Calculated properties

crystal, space group, functional, energy of Eu²⁺'s lowest 4f-5d absorption [eV], energy of Eu²⁺'s 5d-4f emission [eV]
SrLi2Br4, "Imma, no. 74", "r2SCAN+U ΔSCF, scaled to measurement", 2.88, 2.51